Computed values

ScPdIn2 [P4/mmm] / DFT-PBEsol (remark: without LO-TO splitting) / highest phonon wavenumber at q = 0 (without LO–TO splitting): 197 cm⁻¹
Y2CuZnAs2O2 [P-4m2], +1.6% biaxial strain in the (110) plane / DFT-PBEsol (remark: without LO-TO splitting) / highest phonon wavenumber at q = 0 (without LO–TO splitting): 539 cm⁻¹
WPdNi4 [F-43m] / SevenNet-0 (machine-learned potential) (remark: without LO-TO splitting) / highest phonon wavenumber at q = 0 (without LO–TO splitting): 409 cm⁻¹
YHOSe [P2_1/m], -4.5% biaxial strain in the (001) plane, other dimensions held / DFT-HSE06 (remark: without LO-TO splitting) / highest phonon wavenumber at q = 0 (without LO–TO splitting): 3701 cm⁻¹
NiAu3 [P4/mmm], -1.5% biaxial strain in the (001) plane / MACE-MPA-0 (machine-learned potential) (remark: without LO-TO splitting) / highest phonon wavenumber at q = 0 (without LO–TO splitting): 184 cm⁻¹
Sc3MnIn2 [P4/mmm] / DFT-PBEsol (remark: without LO-TO splitting) / highest phonon wavenumber at q = 0 (without LO–TO splitting): 256 cm⁻¹
HfSe2I2 [C2/m] / rVV10 (remark: without LO-TO splitting) / highest phonon wavenumber at q = 0 (without LO–TO splitting): 288 cm⁻¹
rock-salt ThN / DFT-r2SCAN (remark: without LO-TO splitting) / highest phonon wavenumber at q = 0 (without LO–TO splitting): 359 cm⁻¹
Si3Se4 [Pbam], +1.6% uniaxial strain along [010] / DFT (LDA) (remark: doubtful: it relaxed to a cell whose proportions differ from the given one's by over 8%; without LO-TO splitting) / highest phonon wavenumber at q = 0 (without LO–TO splitting): 381 cm⁻¹
H3SBr [R3m], +3% uniaxial strain along [1-100], other dimensions held / rVV10 (remark: without LO-TO splitting) / highest phonon wavenumber at q = 0 (without LO–TO splitting): 2126 cm⁻¹
Ti6SeO5 [P-62m], +1% biaxial strain in the (10-10) plane / DFT-r2SCAN (remark: without LO-TO splitting) / highest phonon wavenumber at q = 0 (without LO–TO splitting): 467 cm⁻¹
V4PdZn [P4/mmm], on the lattice of V4NiZn / DFT-PBEsol (remark: without LO-TO splitting) / highest phonon wavenumber at q = 0 (without LO–TO splitting): 344 cm⁻¹
La4Ag3Zn [P4/mmm], at 4 GPa / DFT-PBEsol (remark: without LO-TO splitting) / highest phonon wavenumber at q = 0 (without LO–TO splitting): 134 cm⁻¹
VRh [Pm-3m] / DFT-r2SCAN (remark: without LO-TO splitting) / highest phonon wavenumber at q = 0 (without LO–TO splitting): 183 cm⁻¹
hexagonal InGaO3 [P63/mmc], -2.25% uniaxial strain along [11-20], other dimensions held / DFT-PBEsol (remark: without LO-TO splitting) / highest phonon wavenumber at q = 0 (without LO–TO splitting): 667 cm⁻¹
CaZr2SeO8 [Cmmm], on the lattice of CaZr2TeO8 / DFT-HSE06 (remark: without LO-TO splitting) / highest phonon wavenumber at q = 0 (without LO–TO splitting): 741 cm⁻¹
Z-phase TaCrN [P4/nmm] / DFT (LDA) (remark: without LO-TO splitting) / highest phonon wavenumber at q = 0 (without LO–TO splitting): 606 cm⁻¹
PbPdPt2O6 [Cmmm] / DFT-PBEsol (remark: without LO-TO splitting) / highest phonon wavenumber at q = 0 (without LO–TO splitting): 628 cm⁻¹
ZrSHCl [R3m], +2.4% uniaxial strain along [1-100], other dimensions held / PET-OMat-S+D3(BJ) (machine-learned potential) (remark: without LO-TO splitting) / highest phonon wavenumber at q = 0 (without LO–TO splitting): 1318 cm⁻¹
Zr4Te3Se [C2] / PET-OMat-S (machine-learned potential) (remark: without LO-TO splitting) / highest phonon wavenumber at q = 0 (without LO–TO splitting): 232 cm⁻¹
ScZnAg2 [P4mm] / DFT-PBEsol (remark: without LO-TO splitting) / highest phonon wavenumber at q = 0 (without LO–TO splitting): 203 cm⁻¹
AlBNP [P3m1], -1% uniaxial strain along [1-100] / DFT-PBEsol (remark: without LO-TO splitting) / highest phonon wavenumber at q = 0 (without LO–TO splitting): 856 cm⁻¹
Ag2AuIn [P4/mmm] / DFT-HSE06 (remark: without LO-TO splitting) / highest phonon wavenumber at q = 0 (without LO–TO splitting): 143 cm⁻¹
Cu2GaAlO4 [Pmma] / PET-OMAD-S (machine-learned potential) (remark: without LO-TO splitting) / highest phonon wavenumber at q = 0 (without LO–TO splitting): 766 cm⁻¹